First-principles data

* (001)-oriented Ba₂RhO₄ surface (I4/mmm, No. 139): r2SCAN meta-GGA surface energy per unit area 0.46 J/m2
* (201̄)-oriented Ba₂Bi₂O₂Te₃ surface (C2/m, No. 12): r²SCAN+rVV10 surface energy per unit area 0.35 J/m2
* (101̄3)-oriented CS₂O₃F₂ surface (P3₁21, No. 152): r²SCAN+D4 (remark: perhaps lowered by a distortion) surface energy per unit area 0.20 J/m2
* (110)-oriented orthorhombic SiSe₂ surface: r²SCAN+rVV10 surface energy per unit area 0.12 J/m2